Computed values

| Compound | Space group | Case | Method | Result |
|---|---|---|---|---|
| Tl2ZrF6 | P-3m1 | - | AM05 | volume 17.9 Å³ per atom |
| Ni2Ge | P63/mmc | Ta_Ge center, 25% Ta doping | DFT-LDA | density of states within about 0.4 eV of the Fermi level 0.624 states/eV per atom |